Computed values

According to r²SCAN shifted to the HSE06 gap, Sr3WN4 (Pmn21) has a refractive index at long wavelengths of 2.20, an electronic permittivity of 4.84, a refractive index at 589 nm of 2.30, a birefringence at long wavelengths of 0.032, a birefringence at 589 nm of 0.041 and a Abbe number of 16.
At the r²SCAN shifted to the HSE06 gap level, Ta<sub>2</sub>W<sub>2</sub>O<sub>11</sub> (C2, No. 5) shows a refractive index at long wavelengths of 1.91, an electronic permittivity of 3.66, a refractive index at 589 nm of 1.97, a birefringence at long wavelengths of 0.051, a birefringence at 589 nm of 0.058 and a Abbe number of 20.
According to r²SCAN+rVV10 shifted to the HSE06 gap, RbKSnBr<sub>4</sub> (I4mm, No. 107) has a refractive index at long wavelengths of 2.13, an electronic permittivity of 4.52, a refractive index at 589 nm of 2.11, a birefringence at long wavelengths of 0.352, a birefringence at 589 nm of 0.233 and an onset of direct absorption at 1 per μm of 1.48 eV.
According to r²SCAN shifted to the HSE06 gap, CsCeF6 (P42/m) has a refractive index at long wavelengths of 1.54, an electronic permittivity of 2.39, a refractive index at 589 nm of 1.59, a birefringence at long wavelengths of 0.127, a birefringence at 589 nm of 0.120 and an onset of direct absorption at 1 per μm of 2.69 eV.